We ran r²SCAN+rVV10 on the etch step (*Si)2(*SiH)Si(NH2) + HBr(g) → (*Si)2SiBr(NH2) + *SiH2 (HBr breaking the Si-Si dimer bond) on (2×1)-reconstructed Si(100) surface with one NH2/H pair on every dimer and all NH2 on the same side of the row (1.18 nm² cell) and found that its zero-point correction to the transition-state energy (relative to the separated reactants) is -0.03 eV and its zero-point correction to the reaction energy (from the separated reactants to the product) is 0.09 eV.
We ran r²SCAN+rVV10 on the reaction Ge-Se + NH3 → Ge-NH2 + H-Se of one molecule with one Ge-Se bond in amorphous GeSe2 (at one 2.38 Å bond picked as typical, with the attacked Ge bonded to 4 Se, and the leaving Se to 2 Ge at an angle of 80° to the bond) (remark: a learned potential made the glass; a higher saddle may lie on the way) and found that its zero-point correction to the transition-state energy (relative to the free gas and the empty glass) is -0.04 eV.